First-principles data

r2SCAN gives MgRh3In3 (R-3m, #166) a unscreened plasma energy of free electrons of 3.88 eV, a least unscreened plasma energy over polarisations of 3.80 eV, a lowest plasmon of 12.43 eV, a plasmonic quality −ε1/ε2 at 633 nm of 0.44, a sunlight absorbed by an opaque piece of 40 % and a daylight through a 10 nm film of 30 %.

r²SCAN+U gives RbCu2SnF8 (P-1, #2) a mean Bader basin volume (Rb) of 25.7 Å³, a mean Bader basin volume (Cu) of 12.6 Å³, a mean Bader basin volume (Sn) of 9.3 Å³ and a mean Bader basin volume (F) of 15.5 Å³.

r2SCAN gives Ba4Au3Br (Cmmm) an elastic constant (C11) of 42.3 GPa, an elastic constant (C12) of 14.4 GPa, an elastic constant (C13) of 25.6 GPa, an elastic constant (C22) of 56.1 GPa, an elastic constant (C23) of 12.2 GPa and an elastic constant (C33) of 43.5 GPa.

r2SCAN gives Ba2Zn3Al5 (Ibam, #72) an elastic constant (C11) of 84.2 GPa, an elastic constant (C12) of 41.0 GPa, an elastic constant (C13) of 40.2 GPa, an elastic constant (C22) of 93.9 GPa, an elastic constant (C23) of 27.1 GPa and an elastic constant (C33) of 92.6 GPa.

r2SCAN predicts that PdAu5Zn4 (P4/mmm, #123) has a reflectance (450 nm) of 64 %, a reflectance (550 nm) of 70 %, a reflectance (633 nm) of 77 % and a reflectance (650 nm) of 78 %.

r2SCAN gives Li2PdSe2 (Cmc21, #36) an electron mass (along a) of 0.24 m_e, an electron mass (along c) of 0.47 m_e and an electron mass (along b) of 2.9 m_e.

r²SCAN+U predicts that Mn6TiO12 (P-1, #2) has a hole mass (at 13° from [111]) of 1.9 m_e, a hole mass (at 14° from b) of 5.2 m_e and a hole mass (at 4° from [10−1]) of 9.6 m_e.

r2SCAN gives YIr2GaB (Cmcm, #63) a nearest neighbours (Ir–B) of 1.90 Å, a nearest neighbours (Ir–Ga) of 2.54 Å and a nearest neighbours (Y–B) of 2.76 Å.

r2SCAN predicts that SrCrCoP2 (I-4m2, #119) has a field gradient Vzz (P) of -2.71 ×10²¹ V/m² and a field gradient's asymmetry (P) of 0.44.

r2SCAN predicts that SrAgAl3 (Cmcm, #63) has a states at the Fermi level of 0.34 per eV per atom.

r²SCAN+U predicts that Mn2NbV3O12 (C2/m, #12) has an electrons per atom (filled shells, Mn 3d) of 5.1, a band centre from the valence band top (filled shells, Mn 3d) of -2.86 eV, an electrons per atom (filled shells, Nb 4d) of 2.5, a band centre from the valence band top (filled shells, Nb 4d) of -5.06 eV, an electrons per atom (filled shells, V 3d) of 2.9 and a band centre from the valence band top (filled shells, V 3d) of -4.77 eV.

r2SCAN gives Ti2TaAl (Cmcm) a mean Bader charge (Ti) of 0.88 e, a mean Bader charge (Ta) of -0.96 e and a mean Bader charge (Al) of -0.81 e.

r2SCAN predicts that Co2GaGe (P4/mmm) has an electrons per atom (filled shells, Ge 4s) of 1.3, a band centre from the Fermi level (filled shells, Ge 4s) of -10.01 eV, an electrons per atom (filled shells, Ge 4p) of 2.9 and a band centre from the Fermi level (filled shells, Ge 4p) of -5.20 eV.

r2SCAN gives La2PtP2 (P63/mmc, #194) an electrons per atom (filled shells, La 5d) of 1.9, a band centre from the Fermi level (filled shells, La 5d) of -3.01 eV, an electrons per atom (filled shells, La 4f) of 0.2, a band centre from the Fermi level (filled shells, La 4f) of -2.04 eV, an electrons per atom (filled shells, Pt 5d) of 8.9 and a band centre from the Fermi level (filled shells, Pt 5d) of -3.63 eV.

r²SCAN+rVV10 gives Sn4Sb3Se (Cmmm, #65) a reflectance (450 nm) of 78 %, a reflectance (550 nm) of 76 %, a reflectance (633 nm) of 73 % and a reflectance (650 nm) of 73 %.

r2SCAN predicts that NbCoRuAl (F-43m, #216) has a volume of 14.0 Å³/atom.

r²SCAN+rVV10 gives RbAgZrBr6 (P-31c, #163) an electron density of states mass of 2.7 m_e, an effective density of conduction states at 300 K of 1.1e+20 per cm³, a distance to the next conduction band of 0.00 eV, a hole mass of 9.8 m_e, a hole density of states mass of 16 m_e and an effective density of valence states at 300 K of 1.6e+21 per cm³.

r2SCAN gives Ir4Ge5 (P-4c2, #116) a formation energy of -0.35 eV/atom.

r²SCAN+rVV10 shifted to the HSE06 gap predicts that Rb3CeBi3S8 (R-3m) has a calculated onset above band gap of 0.32 eV, an onset of direct absorption at 10 per μm of 3.19 eV, a direct absorption at 589 nm of 0.00 per μm and an efficiency of an ideal solar cell 0.5 μm thick by direct absorption of 11.9 %.

r2SCAN predicts that Hf2TiZn3 (P4/mmm, #123) has a plasma frequency of 2.18 eV, a rms Fermi velocity of 3.54 ×10⁵ m/s, a resistivity times mean free path of 38.5 ×10⁻¹⁶ Ω m², a lowest plasma frequency of 2.04 eV, a highest plasma frequency of 2.25 eV and a resistivity times mean free path along best axis of 37.0 ×10⁻¹⁶ Ω m².

r2SCAN gives YNiSb (P63/mmc, #194) a nearest neighbours (Ni–Sb) of 2.48 Å and a nearest neighbours (Y–Ni) of 3.17 Å.

r2SCAN gives Ta3MoFe2 (P4/mmm, #123) a field gradient Vzz (Mo) of 4.84 ×10²¹ V/m², a field gradient's asymmetry (Mo) of 0.00, a quadrupole coupling size (Mo) of 2.58 MHz, a highest NQR line (Mo) of 0.773 MHz, a field gradient Vzz (Fe) of -1.98 ×10²¹ V/m² and a field gradient's asymmetry (Fe) of 0.00.

r2SCAN predicts that Pt6InSn (P4/mmm, #123) has a resistivity times mean free path along worst axis of 19.9 ×10⁻¹⁶ Ω m².

r2SCAN gives CoNi2Pt9 (P4/mmm, #123) a volume of 14.4 Å³/atom.